Simulation summary

formula & symmetry & system & theory & result \\
\hline
MgSc$_6$HfO$_{12}$ & C2 & neutral vacant O site (VO) (site 1 of 6), supercell size: 40 atoms & DD-RSH-CAM & calculated max. energy gap near E$_F$ 3.867 eV; calculated ε(lowest unoccupied) − ε(highest occupied) 3.180 eV \\
CaMg$_4$Rh & Pmma & neutral interstitial O (O$_{i}$), pure-element reservoirs, 48-atom supercell & r2SCAN meta-GGA & formation enthalpy -4.88 eV \\